Calculated properties

DFT (LDA) predicts that 1T-PtSe2 has a density of states within about 0.4 eV of the Fermi level of 0.280 states/eV per atom.
HISS gives TaW2 (space group P63/mmc) a density of states within about 0.4 eV of the Fermi level of 0.483 states/eV per atom.
DFT (r2SCAN) gives N substituting for C (site 6 of 6) in Ge3Si5C6 (space group P1) (1 in 12) a density of states within about 0.4 eV of the Fermi level of 0.086 states/eV per atom.
DFT (LDA) gives aluminum replacing silicon in Sc3Si2 (space group P4/mbm, tetragonal) (1/12 substitution) a density of states within about 0.4 eV of the Fermi level of 0.966 states/eV per atom.
rVV10 gives a neutral missing antimony atom (site 1 of 4) in Sb8Se3 (space group C2/m, monoclinic) (supercell size: 44 atoms) a density of states within about 0.4 eV of the Fermi level of 0.265 states/eV per atom.
HISS gives Ge11Hf20Mo (space group Amm2, orthorhombic) a density of states within about 0.4 eV of the Fermi level of 0.403 states/eV per atom.
r2SCAN+SOC predicts that Ti10PtSb5 (space group I422) has a density of states within about 0.4 eV of the Fermi level of 0.829 states/eV per atom.
BEEF-vdW predicts that gallium replacing zinc in La2N2Zn (space group I4/mmm, tetragonal) (1/5 substitution) has a density of states within about 0.4 eV of the Fermi level of 0.295 states/eV per atom.
MS-PBEl gives GeMgV (space group P4/nmm, tetragonal) a density of states within about 0.4 eV of the Fermi level of 0.559 states/eV per atom.
r2SCAN+SOC predicts that titanium replacing hafnium in CoGe2Hf (space group P4/nmm, tetragonal) (1/8 substitution) has a density of states within about 0.4 eV of the Fermi level of 0.484 states/eV per atom.
HISS gives a neutral missing palladium atom (next to 3 Cu, 2 In and 7 Pd) in CuInPd4 (space group C2/m, monoclinic) (supercell size: 36 atoms) a density of states within about 0.4 eV of the Fermi level of 0.246 states/eV per atom.
DFT (LDA) gives CrMo2NPd (space group P4/mmm, tetragonal) a density of states within about 0.4 eV of the Fermi level of 1.025 states/eV per atom, a spin polarisation near the Fermi level of 4.34 % and a largest spin moment on one atom of 1.376 μB.
r2SCAN+SOC predicts that Si substituting for C (site 1 of 2) in V3W4C2N5 (space group P3m1) (25% Si) has a density of states within about 0.4 eV of the Fermi level of 0.353 states/eV per atom.
HSE03 gives lead replacing gallium in GaNiRu2Sc4 (space group R-3m, rhombohedral) (1/4 substitution) a density of states within about 0.4 eV of the Fermi level of 0.420 states/eV per atom.
HLE17 predicts that MoIr2 (space group I41/amd) has a density of states within about 0.4 eV of the Fermi level of 0.782 states/eV per atom.
HSEsol predicts that Au2Pd2V (space group I4/mmm, tetragonal) has a density of states within about 0.4 eV of the Fermi level of 0.576 states/eV per atom.